Computed values

| crystal | symmetry | case | theory | result |
|---|---|---|---|---|
| SnSi2C3 | Cm, #8 | (001)-plane biaxial strain: +1.5% | DFT-PBE | longest distance from Sn to its first shell of neighbours 2.175 Å; strain normal to the (001) plane -0.437 % |
| Sn2GePb5 | Pmm2, #25 | (001)-plane biaxial strain: +1% | DFT-PBEsol | longest distance from Sn to its first shell of neighbours 2.930 Å; strain normal to the (001) plane -1.274 % |
| SnSi11 | C222, #21 | pressure: 12 GPa | DFT-r2SCAN | longest distance from Sn to its first shell of neighbours 2.722 Å; change in volume -9.166 % |
| ordered Ge0.75Sn0.25 | P21/m, #11 | (001)-plane biaxial strain: -0.8% | DFT-r2SCAN | longest distance from Sn to its first shell of neighbours 2.718 Å; strain normal to the (001) plane 0.422 % |